- CuRh2N2Cl2 in R3m, +2.25% biaxial strain in the (11-20) plane, other dimensions held: PET-OMAD-S (machine-learned potential) energy relative to the unstrained cell 10.67 meV/atom, mean in-plane stress, positive in tension 4.931 GPa